First-principles data

Crystal & Space group & Case & Functional & Remark & Substitution energy [eV] \\
\hline
monoclinic GeSi$_3$ & C2/m, #12 & Ga incorporated on the Ge sublattice, substitution level 1/8 & DFT-PBE & doubtful: it includes the strain energy of another functional's geometry & 0.54 \\
Pt2Si & P31m & Au substituting for Pt (11-fold site), 1 in 18 & DFT-r2SCAN & doubtful: it includes the strain energy of another functional's geometry & 0.66 \\